First-principles data

When Ag on Ga's site in InGaZnO4 (P2/m) (Ga and Zn ordered in rows, charge -1, spin 1/2, about Cs symmetry, nucleus: In with 6 O at 2.16 to 2.23 Å, 3.68 Å from the atom with the most spin) is calculated with hybrid DFT (HSE06) (remark: the isotropic part lacks core polarization), the ¹¹⁵In isotropic hyperfine constant is -14.1 MHz and the ¹¹⁵In dipolar hyperfine coupling T (A∥ = A_iso + 2T) is 0.69 MHz. We ran r²SCAN+rVV10 on the reaction O-H* + MoOCl4 → O-MoOCl3* + HCl at a full inhibitor layer of butylphosphonic acid (bound by BuPO3H2 + OH* → PC4H10O3* + H2O; 3.4 per nm²) on non-crystalline SiO2 with 4.1 surface OH groups per square nanometer (1.45 nm² supercell) (remark: not checked against measurements; one patch of a glass that a learned potential made; the slab has a lower form) and found that its reaction energy from the separated reactants to the separated products is 0.92 eV. We ran r²SCAN+rVV10 on WOCl4 adsorbed on bare Si(100), with buckled dimers (p(2×2)) (coverage 0.85 per nm², intact) (remark: this method missed its lab check; the program warned about an electronic state; not fully relaxed; at best metastable, as a reacted form is lower in r2SCAN+rVV10) and found that its energy of adsorption, negative when adsorption is favorable is -2.63 eV. When the reaction HfCp(OMe)3 → Hf(C5H5)(OMe)2* + OMe* (HfCp(OMe)3 = (cyclopentadienyl)trimethoxohafnium) at a full inhibitor layer of acetic acid (bound by AcOH → C2H3O2* + ½ H2; 7.6 per nm²), less one molecule per cell, on clean Ru(0001) surface (at a gas pressure of 10 Pa, in a 1.57 nm² simulation cell) is calculated with transition-state theory on optB88-vdW//r²SCAN+rVV10 (remark: not checked against measurements; an unconfirmed saddle; the inhibitors move aside, over an unknown barrier; with estimated vibrations), the log10 k_fwd (k_fwd in s⁻¹, adsorbed reactant) at 250 °C is -10.1. When a vacancy on the O sublattice (VO) in m-HfO2 (lowest-energy configuration for each charge state) is calculated with hybrid DFT (HSE06) (remark: its two charges lie on unlike sites or axes; not checked against measurements), the (1+/0) charge transition level above the VBM is 4.03 eV, the pressure coefficient of ε(+1/0) − E_V is 2 meV/GPa and the pressure coefficient of E_C − ε(+1/0) is -1 meV/GPa.